Simulation summary

ordered ZnTe0.25S0.75 [P-43m] by r2SCAN+rVV10 -> formation energy from the elements -0.81 eV per atom